[HSE06] RbTlZn2Sb2 (space group P-3m1): calculated widest gap near the Fermi level = 0.980 eV, calculated gap between filled and empty levels = 0.980 eV
[r2SCAN] Sc3S4 (space group Cmmm): formation energy = -2.2 eV/atom
[N12-SX] Cs2SnZn2Te4 (space group C2/m), (010) slab, 4.5 Å film: ionization potential = 4.5 eV
[optB88-vdW] Mg14YSn (space group P-6m2), neutral Mg-site vacancy (next to 12 Mg), 32-atom cell, from the pure elements (remark: doubtful: it includes the strain energy of another functional's geometry): formation energy = 0.9 eV